Y$_{3}$Pd$_{2}$Cd$_{4}$ in C2/m by PET-OMAD-S (machine-learned potential) (remark: doubtful: it relaxed to a cell whose proportions differ from the given one's by over 8%) → enthalpy of formation -0.54 eV/atom
NaAg$_{3}$Al$_{2}$B$_{2}$S$_{8}$ in C2 by MACE-MPA-0 (machine-learned potential) → enthalpy of formation -0.59 eV/atom